Relaxed structures from a DFT study of the etch step (*O)4Si + HF(g) + H2O(g) → (*O)3SiF + *OH + H2O(g) (HF breaking the Si-O back bond, with H2O as the proton's relay) on bare α-quartz SiO2(0001), closed by siloxane bridges

They can include metastable forms, forms that only their symmetry keeps from distorting, and reference structures, such as a clean host or a free molecule. Many lattices were held, and may come from another functional. Learned potentials proposed many of the starting structures, and made any amorphous part.

A slab (1 F, 15 H, 77 O and 35 Si atoms), relaxed in r2SCAN+rVV10 with the first 56 atoms held:
128
Lattice="12.8783 0 0 -6.4392 11.153 0 0 0 25" pbc="T T F"
O 4.898 0.035 6
H 0.004 0.703 6.009
O 0.299 1.628 6
H 8.283 2.296 6.009
O 8.578 3.221 6
H 3.683 3.89 6.009
O 3.978 4.815 6
H -0.916 5.483 6.009
O -0.621 6.408 6
H 7.363 7.076 6.009
O 7.658 8.001 6
H 2.764 8.669 6.009
O 3.058 9.595 6
H -1.836 10.263 6.009
H 6.634 0.006 6.192
H 2.035 1.599 6.192
H 10.314 3.192 6.192
H 5.714 4.786 6.192
H 1.115 6.379 6.192
H -3.484 7.972 6.192
H 4.794 9.565 6.192
O 7.541 0.274 6.441
O 2.942 1.867 6.441
O -1.658 3.46 6.441
O 6.621 5.053 6.441
O 2.022 6.647 6.441
O -2.578 8.24 6.441
O 5.701 9.833 6.441
Si 4.106 0.968 7.098
Si -0.493 2.562 7.098
Si 7.786 4.155 7.098
Si 3.187 5.748 7.098
Si -1.413 7.341 7.098
Si 6.866 8.935 7.098
Si 2.267 10.528 7.098
O 9.677 0.513 7.697
O 5.077 2.107 7.697
O 0.478 3.7 7.697
O 8.757 5.293 7.697
O 4.157 6.887 7.697
O -0.442 8.48 7.697
O -5.042 10.073 7.697
O -0.869 1.538 8.291
O 7.41 3.131 8.291
O 2.81 4.724 8.291
O -1.789 6.317 8.291
O 6.49 7.911 8.291
O 1.891 9.504 8.291
O -2.709 11.097 8.291
Si 10.744 0.739 8.89
Si 6.144 2.333 8.89
Si 1.545 3.926 8.89
Si -3.054 5.519 8.89
Si 5.225 7.113 8.89
Si 0.625 8.706 8.89
Si -3.974 10.299 8.89
O 6.549 0.881 9.449
O 10.202 4.054 9.416
O 4.718 10.439 9.445
O 1.942 2.471 9.463
O 5.639 5.663 9.453
O 0.976 7.246 9.486
O -3.546 8.86 9.466
O 10.153 1.575 10.136
O 5.545 3.165 10.13
O 0.972 4.749 10.143
O -3.634 6.36 10.133
O 4.628 7.946 10.131
O 0.058 9.553 10.14
O -4.581 11.136 10.135
Si 1.883 1.478 10.723
Si 10.26 3.089 10.704
Si 5.568 4.667 10.713
Si 0.937 6.244 10.747
Si -3.617 7.856 10.722
Si 4.632 9.449 10.708
Si 0.05 11.054 10.722
H -0.483 2.913 11.372
O -1.288 3.429 11.531
O 5.182 0.003 11.679
O 7.737 0.29 11.677
O 0.561 1.65 11.687
O 3.119 1.814 11.7
O 4.263 4.791 11.669
O 6.833 4.985 11.666
O -0.348 6.25 11.738
O 2.199 6.623 11.685
O 7.949 7.988 11.666
O -2.359 8.178 11.689
O 3.326 9.573 11.66
O 5.888 9.794 11.667
O 9.071 3.315 11.774
Si 7.884 0.361 13.293
Si 0.517 1.469 13.332
Si 3.266 1.909 13.315
Si 4.237 4.63 13.293
Si 6.984 5.072 13.281
Si 2.336 6.7 13.302
Si 7.914 7.813 13.289
Si -2.232 8.271 13.307
Si 3.294 9.418 13.285
Si 6.028 9.88 13.281
Si -1.283 10.998 13.305
Si 8.957 3.06 13.371
Si -0.392 6.142 13.365
O -5.817 11.05 13.648
O 8.956 1.482 13.693
O 4.295 3.072 13.696
O 7.993 6.256 13.674
O 3.362 7.866 13.696
O -1.208 9.441 13.704
O 7.549 3.679 13.842
O 1.954 10.087 13.843
O 3.806 0.5 13.871
O 6.427 0.622 13.933
O 1.812 2.206 13.947
O -0.29 4.647 13.934
O 2.897 5.295 13.858
O 5.532 5.351 13.924
O -1.728 6.856 13.887
O 0.885 6.957 13.94
O 6.569 8.476 13.852
O -3.69 8.566 13.929
O 4.578 10.163 13.919
O -0.809 2.063 13.984
O 10.109 3.78 14.225
Si -1.229 3.509 14.564
F -1.04 3.496 16.122
